When the point defect Li_i in α-quartz SiO2 (chemical potentials referenced to the elemental phases) is calculated with rev-vdW-DF2 with HSE06 band edges (remark: a lower state may be missing; not checked against measurements), the ΔHf (EF = E_VBM + Eg/2) is -1.86 eV and the preferred defect charge q with the electron chemical potential at mid-gap is 1 e.
We ran r2SCAN on Bi diffusion along the Σ9 (221)[1-10] STGB in fcc Cu (remark: this method missed its lab check; may depend on the cell's width) and found that its migration energy of the substitutional bismuth–copper vacancy complex along [11-4] is 1.69 eV and its migration energy of the Bi interstitial or interstitialcy along [1-10] is 0.49 eV.